[MACE-MPA-0+D3(BJ) (machine-learned potential)] orthorhombic GeTeO₄ in Cmmm: cell volume per atom = 12 Å³/atom
[PET-OMat-S (machine-learned potential)] orthorhombic PbPt₂O₃ in Cmmm: cell volume per atom = 16 Å³/atom
[r²SCAN] monoclinic SiGe₂N₄ in P2₁/m: cell volume per atom = 12 Å³/atom
[MACE-MPA-0 (machine-learned potential)] trigonal InAl₅N₅Sb in P3m1, (0001) in-plane biaxial strain of +1%: cell volume per atom = 14 Å³/atom
[GGA-PBE] Ru2FeSi in Fm-3m: cell volume per atom = 13 Å³/atom
[GGA-PBE] monoclinic Hf₃ZrO₈ in P2/m, under an applied pressure of 3 GPa: cell volume per atom = 13 Å³/atom
[GGA-PBE] Pt3Co5Si8 in Cm: cell volume per atom = 13 Å³/atom
[GGA-PBE] hexagonal LaFeGa₃ in P6₃/mmc: cell volume per atom = 19 Å³/atom